DFT results

optB88-vdW//rev-vdW-DF2 run on the reaction MoO2I2(g) + 3 CH3CH(CH3)OH(g) → Mo(s) + 3 CH3C(CH3)O(g) + 2 H2O(g) + 2 HI(g) (remark: this method missed its lab check, putting depositions too far uphill) finished: electronic reaction energy = 2.98 eV, reaction free energy with each gas at 1 bar (200 °C) = 0.32 eV, reaction free energy with each gas at 1 bar (300 °C) = -0.15 eV, reaction free energy with each gas at 1 bar (400 °C) = -0.62 eV
optB88-vdW//rev-vdW-DF2 run on reaction MoI4(g) + 3/2 Si2H6(g) → MoSi2(s) + SiI4(g) + 9/2 H2(g) (remark: this method missed its lab check, putting depositions too far uphill) finished: electronic reaction energy = -3.04 eV, reaction free energy with each gas at 1 bar (200 °C) = -4.34 eV, reaction free energy with each gas at 1 bar (300 °C) = -4.58 eV, reaction free energy with each gas at 1 bar (400 °C) = -4.82 eV
optB88-vdW//rev-vdW-DF2 run on reaction Rh(EtCp)(cod)(g) + 15 HCOOH(g) → Rh(s) + 30 CO(g) + 51/2 H2(g), cod: 1,5-cyclooctadiene (remark: this method missed its lab check, putting depositions too far uphill) finished: electronic reaction energy = 35.38 eV, reaction free energy with each gas at 1 bar (200 °C) = 2.37 eV, reaction free energy with each gas at 1 bar (300 °C) = -3.12 eV, reaction free energy with each gas at 1 bar (400 °C) = -8.65 eV
optB88-vdW//rev-vdW-DF2 run on overall reaction Ru(PF₃)₅ (g) → Ru (s) + 5 PF₃ (g) (remark: this method missed its lab check, putting depositions too far uphill) finished: electronic reaction energy = 2.31 eV, reaction free energy with each gas at 1 bar (200 °C) = -1.15 eV, reaction free energy with each gas at 1 bar (300 °C) = -1.80 eV, reaction free energy with each gas at 1 bar (400 °C) = -2.43 eV
r2SCAN+rVV10//rev-vdW-DF2 run on reaction Ir(C2H4)2Cp(g) + 18 HCOOH(g) → Ir(s) + 27 CO(g) + 31/2 H2(g) + 9 H2O(g) (remark: this method missed its lab check, putting depositions too far uphill) finished: electronic reaction energy = 30.40 eV, reaction free energy with each gas at 1 bar (200 °C) = 3.91 eV, reaction free energy with each gas at 1 bar (300 °C) = -0.64 eV, reaction free energy with each gas at 1 bar (400 °C) = -5.22 eV
optB88-vdW//rev-vdW-DF2 run on reaction Ni(CH2CHCH2)Cp(g) + 2/3 Si3H8(g) → NiSi2(s) + 4 C2H2(g) + 11/3 H2(g) (remark: this method missed its lab check, putting depositions too far uphill) finished: electronic reaction energy = 6.67 eV, reaction free energy with each gas at 1 bar (200 °C) = 2.21 eV, reaction free energy with each gas at 1 bar (300 °C) = 1.41 eV, reaction free energy with each gas at 1 bar (400 °C) = 0.59 eV
optB88-vdW//rev-vdW-DF2 run on reaction Ni(tmeda)Cl2(g) + 2 SiH2I2(g) → NiSi(s) + tmeda(g) + SiCl2(g) + 2 H2(g) + 2 I2(g), tmeda: tetramethylethylenediamine (remark: this method missed its lab check, putting depositions too far uphill) finished: electronic reaction energy = 2.19 eV, reaction free energy with each gas at 1 bar (200 °C) = 0.05 eV, reaction free energy with each gas at 1 bar (300 °C) = -0.34 eV, reaction free energy with each gas at 1 bar (400 °C) = -0.73 eV
rev-vdW-DF2 run on reaction 1/2 Co2(CO)8(g) + 4 SiH2I2(g) → CoSi2(s) + 2 SiI4(g) + 4 CO(g) + 4 H2(g) (remark: this method missed its lab check, putting depositions too far uphill) finished: electronic reaction energy = 1.44 eV, reaction free energy with each gas at 1 bar (200 °C) = -1.91 eV, reaction free energy with each gas at 1 bar (300 °C) = -2.53 eV, reaction free energy with each gas at 1 bar (400 °C) = -3.16 eV
r2SCAN+rVV10//rev-vdW-DF2 run on reaction TiBr4(g) + 13/3 Al(CH3)3(g) + 13/2 H2(g) → Al3Ti(s) + 4/3 AlBr3(g) + 13 CH4(g) (remark: this method missed its lab check, putting depositions too far uphill) finished: electronic reaction energy = -10.21 eV, reaction free energy with each gas at 1 bar (200 °C) = -9.33 eV, reaction free energy with each gas at 1 bar (300 °C) = -9.37 eV, reaction free energy with each gas at 1 bar (400 °C) = -9.36 eV
RPBE//rev-vdW-DF2 run on reaction Ni(Me-amd)2(g) + 5 AlH3(N(CH3)3)(g) → NiAl3(s) + 2 AlH2(Me-amd)(g) + 5 N(CH3)3(g) + 11/2 H2(g), Me-amd: N,N'-dimethylacetamidinate (remark: this method missed its lab check, putting depositions too far uphill) finished: electronic reaction energy = -4.74 eV, reaction free energy with each gas at 1 bar (200 °C) = -8.96 eV, reaction free energy with each gas at 1 bar (300 °C) = -9.77 eV, reaction free energy with each gas at 1 bar (400 °C) = -10.59 eV
r2SCAN+rVV10//rev-vdW-DF2 run on reaction 13 Al(C2H5)3(g) + 3 TiF4(g) → Ti3Al(s) + 12 Al(C2H5)2F(g) + 15/2 C2H4(g) + 15/2 C2H6(g) (remark: this method missed its lab check, putting depositions too far uphill) finished: electronic reaction energy = 0.63 eV, reaction free energy with each gas at 1 bar (200 °C) = -6.83 eV, reaction free energy with each gas at 1 bar (300 °C) = -8.33 eV, reaction free energy with each gas at 1 bar (400 °C) = -9.78 eV
optB88-vdW//rev-vdW-DF2 run on reaction 3 Mo(N(CH3)2)4(g) + 1/2 Si2Cl6(g) → Mo3Si(s) + 12 CH3NCH2(g) + 9/2 H2(g) + 3 HCl(g) (remark: this method missed its lab check, putting depositions too far uphill) finished: electronic reaction energy = 11.35 eV, reaction free energy with each gas at 1 bar (200 °C) = -1.90 eV, reaction free energy with each gas at 1 bar (300 °C) = -4.24 eV, reaction free energy with each gas at 1 bar (400 °C) = -6.59 eV
rev-vdW-DF2 run on reaction Ti(CH3)2Cp2(g) + 2 SiH2Cl2(g) → TiSi2(s) + 12/5 CpH(g) + 4/5 H2(g) + 4 HCl(g) (remark: this method missed its lab check, putting depositions too far uphill) finished: electronic reaction energy = 4.05 eV, reaction free energy with each gas at 1 bar (200 °C) = 1.15 eV, reaction free energy with each gas at 1 bar (300 °C) = 0.61 eV, reaction free energy with each gas at 1 bar (400 °C) = 0.08 eV
r2SCAN+rVV10//rev-vdW-DF2 run on IrAl(s) growth from IrH(PF₃)₄ and AlH(CH₃)₂ vapors with 4 PF₃ and 2 CH₄ as gaseous by-products per formula unit (remark: this method missed its lab check, putting depositions too far uphill) finished: electronic reaction energy = -0.95 eV, reaction free energy with each gas at 1 bar (200 °C) = -3.60 eV, reaction free energy with each gas at 1 bar (300 °C) = -4.14 eV, reaction free energy with each gas at 1 bar (400 °C) = -4.65 eV
optB88-vdW//rev-vdW-DF2 run on the reaction Al(CH3CH(CH2)CH3)3(g) + Ti(N(CH3)2)3Cp(g) → TiAl(s) + 5 CH3C(CH2)CH3(g) + 3 HCN(g) + 7/2 H2(g) (remark: this method missed its lab check, putting depositions too far uphill) finished: electronic reaction energy = 8.17 eV, reaction free energy with each gas at 1 bar (200 °C) = 0.20 eV, reaction free energy with each gas at 1 bar (300 °C) = -1.22 eV, reaction free energy with each gas at 1 bar (400 °C) = -2.64 eV
rev-vdW-DF2 run on reaction Ni(EtCp)2(g) + Al(CH3)3(g) → NiAl(s) + 2 cyclo[C(CHCH3)CHCHCHCH](g) + 3/8 CH3CCH(g) + H2(g) + 15/8 CH4(g) (remark: this method missed its lab check, putting depositions too far uphill) finished: electronic reaction energy = -0.08 eV, reaction free energy with each gas at 1 bar (200 °C) = -2.23 eV, reaction free energy with each gas at 1 bar (300 °C) = -2.61 eV, reaction free energy with each gas at 1 bar (400 °C) = -3.00 eV